AgAuS (space group Cmcm) was studied in PET-OMat-S+D3(BJ) (machine-learned potential), where its formation energy from the elements equals 0.0 eV/atom.

A Br atom occupying a S lattice site (Br_S) (site 3 of 3) in Hf2ZrS3Se3 (space group P3m1) (1 in 12) was studied in PET-OMat-S+D3(BJ) (machine-learned potential), where its energy of substitution equals 0.2 eV.

an AgCuAl(0 1 0) slab (space group Imm2) (6.3 Å film) was studied in GGA-PBE (remark: doubtful: it includes the strain energy of another functional's geometry), where its γ_surf equals 1.4 J/m^2.

Within revPBE, the (11-20) surface of hexagonal-diamond Ge (space group P63/mmc) (16.2 Å film, hydrogen-capped) is found to have an IP of 4.3 eV.

A neutral interstitial Cu atom (Cu_i) in ordered MoS0.5Se0.5Te (space group P3m1) (24-atom cell, from the pure elements) was studied in rSCAN (remark: doubtful: it includes the strain energy of another functional's geometry), where its E_form equals 1.5 eV.

Hf substituting for Ti (14-fold site) in Ti (space group Cmmm) (under +3% of biaxial strain in the (10-10) plane, 1 in 36) was studied in r²SCAN, where its energy of substitution equals -0.1 eV.

Within HSE06@PBE, a two-dimensional (2D) nanosheet of ordered In0.75Ga0.25Se (space group Cm) (2 layers) (remark: doubtful) is found to have an IP of 6.1 eV.

Within LDA, the (100) surface of La4Y2O9 (space group C2/m) (13.5 Å film) is found to have an EA of 2.5 eV.